Calculated properties

Compound  Space group  Case  Theory  Remark  Energy difference ΔE with respect to the Amm2 ordered configuration [meV/atom]
B2PN  Pm, monoclinic  -  HSE  doubtful: it includes the strain energy of another functional's geometry  7.928
InGa2BP4  P1, triclinic  -  r²SCAN  -  -11.40
Mn2Ga2AlIn  Pmm2  Pmm2 order with 100% unlike pairs  PET-OMat-S (machine-learned potential)  -  2.640
PbSnTe2  P1, triclinic  -  PET-OMat-S (machine-learned potential)  doubtful: it includes the strain energy of another functional's geometry  -1.419
GaAl3P2As2  Cmm2, orthorhombic  -  BEEF-vdW  -  0.240
SrPtSbAs  P21/m, monoclinic  -  r²SCAN  doubtful: it includes the strain energy of another functional's geometry  1.525
WMoRuCo5  C2, monoclinic  -  HISS  doubtful: it includes the strain energy of another functional's geometry  -3.765
RbScGaF7  Immm  -  mBEEF  doubtful: it includes the strain energy of another functional's geometry  -16.23